Computed values

Compound	System	Method	Remark	Result
zinc blende AlAs	tellurium–carbon defect pair (Te(As)–C(As)), charge 0, Cs symmetry, local vibrational mode: the 12th highest of 13 found about its light atoms, mostly of atoms other than the defect's C, in a phonon gap	DFT (r2SCAN)	further local modes may be missing	fractional contribution to the kinetic energy of the mode from one aluminum atom located 2.00 Å from the defect carbon 0.16; proportion of the vibrational mode's kinetic energy carried by an Al neighbour 2.03 Å away from the C of the defect (greatest share of 3 such neighbours) 0.14; proportion of the vibrational mode's kinetic energy carried by an Al neighbour 2.03 Å away from the C of the defect (2nd greatest share of 3 such neighbours) 0.13; fractional contribution of the defect's carbon atom to the kinetic energy of the mode 0.10; fractional contribution to the mode's kinetic energy from the 3rd largest contributor of 3 aluminum atoms 2.03 Å from the defect's carbon 0.09
vacant O site near the boundary between Al2SiO5 and GaN(0001)	5.0 Å into a-Al2SiO5, interface 1 = Ga-face (0001) GaN in contact with Al2SiO5, site bonded to 2 Al + 1 Si	hybrid DFT (HSE06)	one site in one model; not converged with the cell's size; a lower structure may be missing; this method missed its lab check; includes rebonding	ΔQ (+2/0) 18.3 amu^½ Å
Si36F8O68 model of FSG (SiOF) containing 7 atom % F	reaction Si-O + H2S → Si-SH + H-O of one molecule with one Si-O bond, for one 1.63 Å Si–O bond selected for low product energy, attacked Si coordinated by 4 O, leaving O by 2 Si, Si–O–Si angle 128°	rev-vdW-DF2 on r²SCAN+rVV10 geometries	not checked against measurements; the glass is a bond-switching model	reactant complex energy with respect to the isolated molecule and the empty glass 0.15 eV
clean Ge(100)-p(2×2) with buckled dimers	C atom (bonded to H, 2 C and Mg; C-C 1.42 Å, C-Mg 2.33 Å; one of 5 alike) of intact adsorbed MgCp2, adsorption density 0.78 nm⁻²	HSE06 ΔSCF on r²SCAN+rVV10 geometries	its lab check passed, but had no case like this; partly dissociated, with a bond stretched by over 18%	EB(C 1s) (adsorbate-free surface E_vac = 0, calibrated to one experimental line) 289.26 eV